Computed values

## Sn₄SbAsSe₂ (P2/m)
r²SCAN+rVV10 results
Se 4p contribution to N(EF) in states per eV per Se atom: 0.55

## NaVSe₂F₂ (P2₁)
DFT-r2SCAN results
formation enthalpy: -1.84 eV per atom